Computed values

With optB88-vdW//rev-vdW-DF2, we obtain for the reaction Ni(CH2CHCH2)(Cp)* → Ni(Cp)* + CH2CHCH2* on Si-terminated NiSi2(111) precovered with 5.2 CH2CHCH2 per nm² (1.15 nm² cell) (remark: the same calculation in rev-vdW-DF2 missed its lab check on clean surfaces' barriers; the barrier may be too high, as the path starts above the reactants' lowest state; counts from the reactant's rearranged layer; the top may be too high, as its layer is in a higher form than the reactant's; the search may have missed a lower arrangement of the layer; the path may rise further; a lower path may have been missed; only an estimate, as no saddle converged) an apparent activation energy relative to the gas-phase reactant of 3.14 eV.

Calculations on the reaction Ti(CH3)2Cp2* → Ti(CH2)(CH3)Cp2* + H* on Si-terminated C54-TiSi2(111) precovered with 5.5 I per nm² (1.82 nm² cell) with r2SCAN+rVV10//rev-vdW-DF2 (remark: the same calculation in rev-vdW-DF2 missed its lab check on clean surfaces' barriers; the layer rearranges into a higher form than its reference, and a lower one may exist) yield an apparent activation energy relative to the gas-phase reactant of 0.69 eV and a transition-state destabilization relative to the clean surface, both energies referenced to the gas (positive = less stable) of 0.92 eV.

With rev-vdW-DF2, we obtain for the reaction Ru(PhEt)(chd)* → Ru(chd)* + PhEt* on Ru(0001) precovered with 7.5 O per nm² (1.59 nm² cell, PhEt: ethylbenzene, chd: 1,3-cyclohexadiene) (remark: this method missed its lab check on clean surfaces' barriers; any barrier to entering the layer is left out) an apparent activation energy relative to the gas-phase reactant of 0.12 eV.

Calculations on HCOOH* → HCO* + OH* on N(CH3)2-precovered Mo(110) (2.7 N(CH3)2/nm²) (1.12 nm² cell) with optB88-vdW//rev-vdW-DF2 (remark: the same calculation in rev-vdW-DF2 missed its lab check on clean surfaces' barriers; any barrier to entering the layer is left out) yield an apparent activation energy relative to the gas-phase reactant of -1.48 eV.

With r2SCAN+rVV10//rev-vdW-DF2, we obtain for the reaction RhCl3* → RhCl2* + Cl* on Al/Rh-terminated RhAl(110) precovered with 5.9 Cl per nm² (1.01 nm² cell) (remark: the same calculation in rev-vdW-DF2 missed its lab check on clean surfaces' barriers; the saddle has no imaginary mode on a rigid slab; any barrier to entering the layer is left out) an apparent activation energy relative to the gas-phase reactant of -3.17 eV.

Calculations on the reaction SiH3N(CH3)2* → N(CH3)2* + SiH3* on Ni/Si-terminated NiSi(111) precovered with 8.6 CO per nm² (1.16 nm² cell) with RPBE//rev-vdW-DF2 (remark: the surface itself rearranges; the layer rearranges into a higher form than its reference, and a lower one may exist; only an estimate, as no saddle converged) yield an apparent activation energy relative to the gas-phase reactant of 4.07 eV.

With RPBE//rev-vdW-DF2, we obtain for the reaction H2O2* → OOH* + H* on Ir(111) precovered with 3.1 acac per nm² (1.61 nm² cell, acac: acetylacetonate) (remark: the layer has a lower arrangement that the search missed; the search may have missed a lower arrangement of the layer; any barrier to entering the layer is left out) an apparent activation energy relative to the gas-phase reactant of 1.17 eV.

With rev-vdW-DF2, we obtain for the reaction MoO2Br2* → MoOBr2* + O* on Si-terminated tetragonal MoSi2(112) precovered with 8.1 Cl per nm² (1.24 nm² cell) (remark: this method missed its lab check on clean surfaces' barriers; the layer has a lower arrangement that the search missed; the surface itself rearranges; the layer rearranges into a higher form than its reference, and a lower one may exist; may include a further rebuilding of the surface; any barrier to entering the layer is left out) an apparent activation energy relative to the gas-phase reactant of -0.72 eV.

Calculations on the Cl-transfer step from adsorbed SiCl4 to the Rh(100) surface, SiCl4* → SiCl3* + Cl* with RPBE//rev-vdW-DF2 (remark: the saddle is mainly another motion than the bond's breaking; further bonds break past the saddle) yield an apparent activation energy relative to the gas-phase reactant of 0.85 eV.

Calculations on WO2Cl2* dissociation to WO2Cl* + Cl* over Si-precovered, Si-terminated tetragonal WSi2(112) (14.5 adatoms/nm²) (1.24 nm² cell) with RPBE//rev-vdW-DF2 (remark: the search may have missed a lower arrangement of the layer) yield an apparent activation energy relative to the gas-phase reactant of -0.35 eV and a transition-state destabilization relative to the clean surface, both energies referenced to the gas (positive = less stable) of 0.63 eV.

With r2SCAN+rVV10//rev-vdW-DF2, we obtain for the elementary step NH3* → NH2* + H* on the Si termination of NbSi2(10-12) at 5.9 nm⁻² N precoverage (1.53 nm² cell) (remark: the same calculation in rev-vdW-DF2 missed its lab check on clean surfaces' barriers; the layer has a lower arrangement that the search missed; the surface itself rearranges; counts from the reactant's rearranged layer; the top may be too high, as its layer is in a higher form than the reactant's; any barrier to entering the layer is left out) an apparent activation energy relative to the gas-phase reactant of -0.18 eV.

Calculations on Si2Cl6* → 2 SiCl3* on Si-terminated Mo3Si(110) with 3.0 CO/nm² preadsorbed (1.35 nm² cell) with RPBE//rev-vdW-DF2 (remark: any barrier to entering the layer is left out; DFT didn't follow the whole path) yield an apparent activation energy relative to the gas-phase reactant of 1.92 eV.

With rev-vdW-DF2, we obtain for the F-transfer step from adsorbed BH2F to the Pt(111) surface, BH2F* → BH2* + F* (remark: this method missed its lab check; only an estimate, as no saddle converged; a reactant or product has no intact minimum) an apparent activation energy relative to the gas-phase reactant of -0.04 eV.

With optB88-vdW//rev-vdW-DF2, we obtain for the elementary step HF* → F* + H* on the Al-terminated Al3Ti(110) surface bearing 15.0 pre-adsorbed F per nm² (1.4 nm² cell) (remark: the same calculation in rev-vdW-DF2 missed its lab check on clean surfaces' barriers; the layer has a lower arrangement that the search missed; the barrier may be too high, as the path starts above the reactants' lowest state; the surface itself rearranges; counts from the reactant's rearranged layer; the top may be too high, as its layer is in a higher form than the reactant's; may include a further rebuilding of the surface; a lower path, on which other bonds change too, may exist; the saddle is mainly another motion than the bond's breaking) an apparent activation energy relative to the gas-phase reactant of 1.31 eV and a transition-state destabilization relative to the clean surface, both energies referenced to the gas (positive = less stable) of 1.42 eV.

Calculations on the reaction AlH3(N(CH3)3)* → AlH2(N(CH3)3)* + H* on Al-terminated γ-TiAl(110) precovered with 3.7 N(CH3)2 per nm² (1.37 nm² cell) with optB88-vdW//rev-vdW-DF2 (remark: the same calculation in rev-vdW-DF2 missed its lab check on clean surfaces' barriers; the layer rearranges into a higher form than its reference, and a lower one may exist) yield an apparent activation energy relative to the gas-phase reactant of -1.27 eV and a transition-state destabilization relative to the clean surface, both energies referenced to the gas (positive = less stable) of 0.28 eV.

With r2SCAN+rVV10//rev-vdW-DF2, we obtain for CH3CH(CH2)CH3 ligand loss, Al(CH3CH(CH2)CH3)2(C5H5)(ads) → Al(CH3CH(CH2)CH3)(C5H5)(ads) + CH3CH(CH2)CH3(ads), on the Al-terminated NiAl(100) surface (remark: the same calculation in rev-vdW-DF2 missed its lab check) an apparent activation energy relative to the gas-phase reactant of -2.45 eV.